Calculated properties

Formula  Space group  Case  Method  ħω_p (Drude) [eV]
TiTeSe  P2/m  -  r²SCAN, from the optical spectrum  1.50
BaIn2Pb2  I4/mmm  -  r²SCAN, from the optical spectrum  4.19
Y2TlGe2  P4/mbm  wavelength: 390, thickness: 10  r²SCAN, from the optical spectrum  3.90
Li2ZnGa3  R-3m  -  r²SCAN, from the optical spectrum  6.05
Hf5Te4  I4/m  -  r²SCAN+rVV10, from the optical spectrum  2.74
BaIn2P  P4/nmm  wavelength: 633, thickness: 10  r²SCAN, from the optical spectrum  3.79
LiSnSb  F-43m  -  r²SCAN, from the optical spectrum  2.21
InTiS2  R-3m  -  r²SCAN+rVV10, from the optical spectrum  4.57
NiAlSi  F-43m  -  r²SCAN, from the optical spectrum  7.35
Y2PtAg  Fm-3m  wavelength: 633, thickness: 10  PBEsol, from the optical spectrum  5.13
CaZn  Cmcm  wavelength: 555, thickness: 10  PBEsol, from the optical spectrum  4.94
ScAlTe  P4/nmm  -  r²SCAN+rVV10, from the optical spectrum  4.75
Pd3PbBi  P-6m2  -  r²SCAN+rVV10, from the optical spectrum  5.07
Ag2IrI6  R-3  -  r²SCAN+rVV10, from the optical spectrum  1.50
KPt6B4  P-3m1  -  r²SCAN, from the optical spectrum  4.03
BaBi2Sb  P4/mmm  wavelength: 633, thickness: 10  PBEsol, from the optical spectrum  6.32